Computed values

DFT-PBEsol run on O segregated at the Σ9 (114)[1-10] symmetric tilt grain boundary in bcc Mo, one solute atom per 0.84 nm² (remark: only its sign in r2SCAN was checked against measurements) finished: change in ideal work of separation per segregant atom, Rice-Wang thermodynamic model, segregant remaining at its as-fractured site (negative if embrittling) = -1.35 eV